DFT results

amorphous In-Ga-Zn oxide (In:Ga:Zn = 2:3:1), O atom (bonded to 3 Ga; 2.52 Å from the defect) at interstitial H (charge -1; as H on metal; nearest metals In at 1.8 Å, Ga at 1.9 Å, In at 2.5 Å, Zn at 2.6 Å and In at 3.2 Å)
functional: DFT-r2SCAN
remark: such values missed their lab check; a learned potential made the glass; usually not the lowest form at this charge
quadrupole coupling C_Q of ¹⁷O: 4.56 MHz
field-gradient asymmetry η: 0.76

amorphous In-Ga-O with In:Ga = 1:2, O atom (bonded to 2 In and 1 Ga; 3.76 Å from the defect) at interstitial H (charge +1; as a hydroxyl; nearest metals Ga at 2.4 Å, In at 2.8 Å, Ga at 2.8 Å, In at 3.0 Å and Ga at 3.1 Å)
functional: DFT-r2SCAN
remark: such values missed their lab check; a learned potential made the glass
quadrupole coupling C_Q of ¹⁷O: 5.33 MHz
field-gradient asymmetry η: 0.12

amorphous In-Zn oxide (In:Zn = 5:1), O atom (bonded to 1 In and 2 Zn at 1.92 to 2.08 Å), defect-free, quenched sample 7
functional: LAK on r2SCAN geometries
remark: such values missed their lab check; a learned potential made the glass; the sign means little, as η is near 1
quadrupole coupling C_Q of ¹⁷O: 3.91 MHz

amorphous In-Ga oxide (In:Ga = 2:1), O atom (bonded to 2 In and 1 Ga; 2.80 Å from the defect) at an O vacancy holding two H (charge 0; as two H on metals; the missing O was bonded to 2 In and 1 Ga; nearest metals Ga at 1.9 Å, In at 2.0 Å, In at 2.1 Å, In at 3.4 Å and In at 3.8 Å)
functional: HSE06 on r2SCAN geometries
remark: such values missed their lab check; a learned potential made the glass; the structure isn't a minimum in HSE06; includes a lasting rearrangement of the glass
quadrupole coupling C_Q of ¹⁷O: 5.30 MHz

amorphous Ga-Zn-O with Ga:Zn = 1:2, O atom (bonded to 1 Ga and 2 Zn; 3.92 Å from the defect) at interstitial H (charge -1; as a hydroxyl; nearest metals Zn at 2.2 Å, Zn at 2.4 Å, Zn at 2.5 Å, Zn at 2.6 Å and Zn at 2.7 Å)
functional: LAK on r2SCAN geometries
remark: such values missed their lab check; a learned potential made the glass; metals trap two of the electrons, and in HSE06 such forms are almost never as stable as charge +1; includes a lasting rearrangement of the glass
quadrupole coupling C_Q of ¹⁷O: 3.41 MHz

a-InGaZnO (In:Ga:Zn = 10:1:1), O atom (bonded to 3 In at 2.07 to 2.14 Å), defect-free, quenched sample 7
functional: LAK on r2SCAN geometries
remark: such values missed their lab check; a learned potential made the glass
quadrupole coupling C_Q of ¹⁷O: 4.04 MHz

a-InGaZnO (In:Ga:Zn = 3:1:1), O atom (bonded to 3 In and 1 Zn at 2.03 to 2.24 Å), defect-free, quenched sample 7
functional: r2SCAN with semicore states
remark: such values missed their lab check; a learned potential made the glass
quadrupole coupling C_Q of ¹⁷O: 2.21 MHz

amorphous InGaZnO4 of low density (4.75 g/cm³), O atom (bonded to 2 Ga and 1 Zn; 2.56 Å from the defect) at an O vacancy holding one H (charge -1; as H on metal; the missing O was bonded to 2 In, 1 Ga and 1 Zn; nearest metals In at 1.7 Å, Ga at 2.0 Å, In at 2.4 Å, Zn at 2.7 Å and Zn at 3.4 Å)
functional: HSE06 on r2SCAN geometries
remark: such values missed their lab check; a learned potential made the glass; it may ionize in a larger cell; metals trap two of the electrons, and in HSE06 such forms are almost never as stable as charge +1
quadrupole coupling C_Q of ¹⁷O: 4.21 MHz

amorphous In-Ga oxide (In:Ga = 1:1), O atom (bonded to 2 In and 1 Ga at 1.91 to 2.12 Å) (the lower in coupling of 2 such), defect-free, quenched sample 8
functional: LAK on r2SCAN geometries
remark: such values missed their lab check; a learned potential made the glass
quadrupole coupling C_Q of ¹⁷O: 3.41 MHz

amorphous In-Zn-O with In:Zn = 1:5, O atom (bonded to 1 In and 3 Zn; 3.07 Å from the defect) at an O vacancy holding one H (charge -1; as H on metal; the missing O was bonded to 4 Zn; nearest metals Zn at 1.7 Å, Zn at 1.8 Å, Zn at 1.9 Å, Zn at 2.1 Å and Zn at 3.2 Å)
functional: LAK on r2SCAN geometries
remark: such values missed their lab check; a learned potential made the glass; it may ionize in a larger cell; metals trap two of the electrons, and in HSE06 such forms are almost never as stable as charge +1; the sign means little, as η is near 1
quadrupole coupling C_Q of ¹⁷O: -1.40 MHz

amorphous Ga-Zn-O with Ga:Zn = 5:1, O atom (bonded to 3 Ga; 2.83 Å from the defect) at an O vacancy (charge 0; the missing O was bonded to 3 Ga and 1 Zn; nearest metals Ga at 1.6 Å, Ga at 1.8 Å, Ga at 2.1 Å, Zn at 2.7 Å and Ga at 3.5 Å)
functional: HSE06 on r2SCAN geometries
remark: such values missed their lab check; a learned potential made the glass
quadrupole coupling C_Q of ¹⁷O: 5.62 MHz

a-InGaZnO (In:Ga:Zn = 1:4:1), O atom (bonded to 1 In and 2 Ga; 3.42 Å from the defect) at interstitial H (charge +1; as a hydroxyl; nearest metals Ga at 2.3 Å, Ga at 2.4 Å, Ga at 2.7 Å, Ga at 3.0 Å and Ga at 3.0 Å)
functional: HSE06 on r2SCAN geometries
remark: such values missed their lab check; a learned potential made the glass
quadrupole coupling C_Q of ¹⁷O: 5.75 MHz

amorphous In-Ga-Zn oxide (In:Ga:Zn = 5:1:6), O atom (of a hydroxyl; neighbours Zn at 2.02 Å (which has 4 O), Zn at 2.04 Å (5 O), In at 2.42 Å (5 O); H at 0.981 Å; 0.98 Å from the defect) at interstitial H (charge -1; as a hydroxyl; nearest metals Zn at 2.3 Å, Zn at 2.6 Å, In at 2.7 Å, In at 2.9 Å and In at 2.9 Å)
functional: LAK on r2SCAN geometries
remark: such values missed their lab check; a learned potential made the glass; it may ionize in a larger cell; metals trap two of the electrons, and in HSE06 such forms are almost never as stable as charge +1; includes a lasting rearrangement of the glass
quadrupole coupling C_Q of ¹⁷O: -5.85 MHz
field-gradient asymmetry η: 0.33

a-InGaZnO (In:Ga:Zn = 4:1:1), O atom (bonded to 3 In and 1 Zn; 3.65 Å from the defect) at an O vacancy with one H 4.1 Å away (charge -1; as H on metal; the missing O was bonded to 3 In and 1 Ga; the metals nearest to the vacant site are In at 1.6 Å, In at 1.7 Å, In at 2.5 Å, In at 3.3 Å and In at 3.4 Å)
functional: LAK on r2SCAN geometries
remark: such values missed their lab check; a learned potential made the glass; it may ionize in a larger cell; metals trap two of the electrons, and in HSE06 such forms are almost never as stable as charge +1
quadrupole coupling C_Q of ¹⁷O: 2.33 MHz

amorphous In-Zn-O with In:Zn = 2:1, O atom (bonded to 4 In; 3.41 Å from the defect) at an O vacancy holding two H (charge 0; as two H on metals; the missing O was bonded to 1 In and 2 Zn; nearest metals Zn at 2.0 Å, In at 2.1 Å, Zn at 2.3 Å, In at 3.4 Å and In at 3.4 Å)
functional: DFT-r2SCAN
remark: such values missed their lab check; a learned potential made the glass; the sign means little, as η is near 1
quadrupole coupling C_Q of ¹⁷O: -2.51 MHz
field-gradient asymmetry η: 0.97

amorphous Ga-Zn-O with Ga:Zn = 2:1, O atom (bonded to 2 Ga and 1 Zn; 3.72 Å from the defect) at an O vacancy holding two H (charge 0; as two H on metals; the missing O was bonded to 2 Ga and 1 Zn; nearest metals Ga at 1.7 Å, Ga at 1.9 Å, Zn at 2.0 Å, Zn at 3.0 Å and Ga at 3.1 Å)
functional: HSE06 on r2SCAN geometries
remark: such values missed their lab check; a learned potential made the glass
quadrupole coupling C_Q of ¹⁷O: 5.94 MHz

In$_{2}$O$_{3}$ (amorphous), O atom (bonded to 4 In; 2.90 Å from the defect) at interstitial H (charge +1; as a hydroxyl; nearest metals In at 2.4 Å, In at 2.4 Å, In at 2.5 Å, In at 2.7 Å and In at 3.5 Å)
functional: HSE06 on r2SCAN geometries
remark: such values missed their lab check; a learned potential made the glass; the structure isn't a minimum in HSE06
quadrupole coupling C_Q of ¹⁷O: -1.18 MHz

amorphous In-Zn-O with In:Zn = 1:1, O atom (bonded to 2 In and 2 Zn; 3.54 Å from the defect) at an O vacancy with one H 2.0 Å away (charge -1; as H on metal; the missing O was bonded to 1 In and 3 Zn; the metals nearest to the vacant site are In at 1.6 Å, Zn at 1.9 Å, Zn at 2.1 Å, Zn at 2.6 Å and Zn at 3.3 Å)
functional: DFT-r2SCAN
remark: such values missed their lab check; a learned potential made the glass; it may ionize in a larger cell; metals trap two of the electrons, and in HSE06 such forms are almost never as stable as charge +1; the sign means little, as η is near 1
quadrupole coupling C_Q of ¹⁷O: 1.71 MHz
field-gradient asymmetry η: 0.93

a-InGaZnO (In:Ga:Zn = 2:1:1), O atom (bonded to 2 In, 1 Ga and 1 Zn; 3.30 Å from the defect) at two interstitial H from a split H2 (charge 0; as one H on metal and a hydroxyl; the metals nearest to either H are In at 1.7 Å, Zn at 2.5 Å, Ga at 2.6 Å, In at 2.6 Å and Ga at 3.0 Å)
functional: DFT-r2SCAN
remark: such values missed their lab check; a learned potential made the glass; the structure isn't a minimum in HSE06
quadrupole coupling C_Q of ¹⁷O: -0.96 MHz
field-gradient asymmetry η: 0.79

Ga$_{2}$O$_{3}$ (amorphous), O atom (bonded to 3 Ga; 2.52 Å from the defect) at interstitial H (charge -1; as H on metal; nearest metals Ga at 1.6 Å, Ga at 2.3 Å, Ga at 3.0 Å, Ga at 3.1 Å and Ga at 3.2 Å)
functional: HSE06 on r2SCAN geometries
remark: such values missed their lab check; a learned potential made the glass; usually not the lowest form at this charge
quadrupole coupling C_Q of ¹⁷O: 6.41 MHz

amorphous In-Ga-O with In:Ga = 1:5, O atom (bonded to 3 Ga at 1.86 to 1.89 Å), defect-free, quenched sample 3
functional: r2SCAN with semicore states
remark: such values missed their lab check; a learned potential made the glass
quadrupole coupling C_Q of ¹⁷O: 5.39 MHz

amorphous In-Zn oxide (In:Zn = 1:3), O atom (bonded to 1 In and 3 Zn; 3.82 Å from the defect) at interstitial H (charge -1; as a hydroxyl; nearest metals Zn at 2.4 Å, Zn at 2.4 Å, Zn at 2.7 Å, Zn at 2.8 Å and Zn at 2.9 Å)
functional: DFT-r2SCAN
remark: such values missed their lab check; a learned potential made the glass; it may ionize in a larger cell; metals trap two of the electrons, and in HSE06 such forms are almost never as stable as charge +1; includes a lasting rearrangement of the glass
quadrupole coupling C_Q of ¹⁷O: 2.61 MHz
field-gradient asymmetry η: 0.49

amorphous Ga-Zn oxide (Ga:Zn = 1:1), O atom (bonded to 1 Ga and 3 Zn at 1.94 to 2.01 Å), defect-free, quenched sample 7
functional: LAK on r2SCAN geometries
remark: such values missed their lab check; a learned potential made the glass
quadrupole coupling C_Q of ¹⁷O: -2.43 MHz

amorphous In-Ga-Zn oxide (In:Ga:Zn = 3:2:1), O atom (bonded to 2 In and 2 Ga; 3.62 Å from the defect) at an O vacancy (charge +2; the missing O was bonded to 3 In and 1 Zn; nearest metals In at 2.3 Å, In at 2.3 Å, Zn at 2.5 Å, In at 2.5 Å and Ga at 3.4 Å)
functional: HSE06 on r2SCAN geometries
remark: such values missed their lab check; a learned potential made the glass; includes a lasting rearrangement of the glass
quadrupole coupling C_Q of ¹⁷O: -1.55 MHz